Calculated properties

We ran DFT-LDA on CaCd<sub>2</sub>ZnTe<sub>4</sub> in R3m and found that its electron effective mass is 0.10 m_e. When ordered Ba<sub>0.75</sub>Ca<sub>0.25</sub>S in Cmmm is calculated with hybrid DFT (HSE06), the formation energy is -2.25 eV/atom. We ran HSE03 on CuAgSn in R-3m and found that its volume is 19.7 Å³/atom. We ran DD-RSH-CAM on KSnP in R3m and found that its computed band gap is 1.48 eV. When CaAgPO<sub>4</sub> in I-4 is calculated with DFT (r2SCAN), the computed band gap is 2.73 eV. We ran LMBJ on LiTiPtIn in F-43m and found that its computed band gap is 1.04 eV. When In<sub>4</sub>S<sub>3</sub> in R-3m is calculated with DFT (PBEsol) (remark: doubtful), the density of states within about 0.2 eV of the Fermi level is 0.396 states/eV per atom. We ran hybrid DFT (HSE06) on AgCuZnSiSe4 in I-4 and found that its formation energy is -0.51 eV/atom. When CsRb<sub>2</sub>ReO<sub>4</sub> in I-4 is calculated with DFT (r2SCAN), the computed smallest direct gap is 2.489 eV. We ran DFT-LDA on Sr<sub>2</sub>PtZn in R3m and found that its lowest optical phonon at the zone centre (negative if imaginary) is 79.16 cm⁻¹. We ran hybrid DFT (HSE06) on Mg<sub>3</sub>Ti<sub>2</sub>Ru in P4/mmm (remark: doubtful: it includes the strain energy of another functional's geometry) and found that its formation energy is -0.15 eV/atom. When Ba<sub>2</sub>Hg<sub>3</sub>Ga in Pmm2 is calculated with DFT (r2SCAN) (remark: without LO-TO splitting), the highest zone-center phonon is 137 cm-1. We ran DFT (PBEsol) on GaB<sub>2</sub>P<sub>3</sub> in P3m1 and found that its formation energy is -0.20 eV/atom. We ran DFT (PBEsol) on WPdSi2 in P4/mmm and found that its elastic constant C13 is 150.6 GPa, its elastic constant C33 is 312.4 GPa, its elastic constant C44 is 24.25 GPa, its Drude plasma energy (mean over directions) is 5.377 eV, its Drude plasma energy (in the basal plane) is 6.128 eV and its Drude plasma energy (along c) is 3.410 eV. When MoAl3 in P63/mmc (on the lattice of TiAl3) is calculated with DFT-LDA, the density of states within about 0.2 eV of the Fermi level is 0.795 states/eV per atom. We ran DFT (r2SCAN) on Co<sub>4</sub>Pt in Immm (constrained to the Co<sub>4</sub>Ni lattice) and found that its mean distance to the nearest neighbour is 2.332 Å and its mean distance from the Pt site to its 12 nearest neighbours is 2.529 Å. We ran DFT (PBEsol) on PtAuAg2 in P4mm and found that its elastic Debye temperature is 218.9 K. We ran HISS on K<sub>3</sub>Sc<sub>3</sub>Se<sub>2</sub>STe<sub>3</sub> in Cm (uniaxial strain ∥ [100]: +1.6%) and found that its computed band gap is 1.98 eV. When MgScAu2 in P4/mmm is calculated with DFT (r2SCAN), the computed band gap is 0.00 eV. When Cu<sub>2</sub>MnI<sub>4</sub> in I-42m is calculated with hybrid DFT (HSE06), the hole mass (harmonic mean over directions) is 0.778 m_e and the largest spin moment on one atom is 4.636 μB. We ran DFT (PBEsol) on Nb<sub>6</sub>CuAg<sub>3</sub> in Amm2 (remark: doubtful: it relaxed to a cell whose proportions differ from the given one's by over 8%) and found that its formation energy is 0.09 eV/atom. When AgGa<sub>4</sub>AlS<sub>8</sub> in P-42m is calculated with SevenNet-l3i5+D3(BJ) (machine-learned potential), the volume is 21.0 Å³/atom. We ran DFT (r2SCAN) on B<sub>2</sub>Al<sub>2</sub>NAsP<sub>2</sub> in C2 and found that its formation energy is -0.43 eV/atom. When ordered RuNiGe<sub>0.5</sub>Si<sub>0.5</sub> in P4mm is calculated with rev-vdW-DF2, the formation energy is -0.23 eV/atom. When AcCuOTe in P4/nmm (under biaxial strain of +1% in the (001) plane) is calculated with DFT (r2SCAN), the static dielectric constant is 17.7. We ran PET-OMAD-S (machine-learned potential) on MoRu3Al2 in P4/mmm (remark: without LO-TO splitting) and found that its highest zone-center phonon is 366 cm-1. When CaMg<sub>5</sub>P<sub>4</sub> in P-3m1 (+2.4% biaxial strain parallel to (0001), zero out-of-plane strain) is calculated with SevenNet-l3i5+D3(BJ) (machine-learned potential) (remark: without LO-TO splitting), the highest zone-center phonon is 290 cm-1. When MgSiO<sub>3</sub> in R32 is calculated with PET-OMAD-S (machine-learned potential), the bulk modulus is 209 GPa. When MgSiO3 (perovskite, Pnma) is measured, the bulk modulus is 247 GPa (single crystal, 298 K, isothermal, K0' = 4, X-ray diffraction compression). We ran DFT (PBEsol) on Y<sub>6</sub>C<sub>3</sub>Se<sub>2</sub>S in C2/m (under biaxial strain of +1.5% in the (001) plane) and found that its density of states within about 0.4 eV of the Fermi level is 0.162 states/eV per atom, its energy relative to the unstrained cell is 5.867 meV/atom and its mean in-plane stress, positive in tension is 3.228 GPa. We ran SOGGA on NiPtBr6 in R-3 (remark: not the ground state) and found that its largest spin moment on one atom is 1.141 μB. We ran PET-OMat-S (machine-learned potential) on CoPtAl<sub>2</sub> in P2<sub>1</sub> and found that its transverse speed of sound in a polycrystal is 2.752 km/s and its elastic Debye temperature is 384.4 K. We ran PET-OMAD-S (machine-learned potential) on Al2S3 in Imm2 (remark: without LO-TO splitting) and found that its highest zone-center phonon is 493 cm-1.